crystal	symmetry	case	method	remark	result
NaCl-type cadmium telluride	-	+1.5% biaxial strain in the (111) plane	GW (G0W0@PBEsol)	-	average DOS within approximately ±0.2 eV of the Fermi level 0.418 states/eV per atom; mean carrier speed at the Fermi energy 5.468 10⁵ m/s
Mo2Au	I4/mmm	-	GGA-PBEsol	-	average DOS within approximately ±0.2 eV of the Fermi level 0.749 states/eV per atom; mean carrier speed at the Fermi energy 5.310 10⁵ m/s
MgZnGeSiAs4	I-4	+1.2% uniaxial strain along [110]	HSE	-	average volume per atom 23.2 Å^3/atom
Cs2LiMnH6	P-3m1	-	PBEsol+SOC	doubtful: the smearing may have much effect on the result	maximum absolute site-resolved orbital moment m_orb 0.008 μ_B
Pt5CuAl4	P4/mmm	-	GGA-PBEsol	-	average volume per atom 14.1 Å^3/atom
Ru3GaGe2	P6/mmm	P6/mmm order with 30% unlike pairs	HSEsol	doubtful: it includes the strain energy of another functional's geometry	total energy minus that of the P6/mmm configuration in which 60% of pairs are unlike 103.1 meV atom⁻¹
CaLaSe2	P4/mmm	+0.75% biaxial strain in the (001) plane	PET-MAD-S 1.6 (machine-learned potential)	-	average volume per atom 27.7 Å^3/atom
InSb4Al2N7	R3m	-	DFT-LDA	doubtful: it includes the strain energy of another functional's geometry	ΔHf -0.20 eV/atom
VMoCr2C2	Pm	-	SevenNet-l3i5 (machine-learned potential)	without LO-TO splitting	highest optical phonon frequency at Γ 661 cm^-1
C2Br6Zn	P21/c	at 2 GPa	DFT-LDA	-	theoretical band gap 1.99 eV
K3TaSe4	I-42m	-	HSEsol	-	theoretical band gap 3.30 eV
double perovskite Cs2KBiBr6	-	-	HSE	-	average volume per atom 43.1 Å^3/atom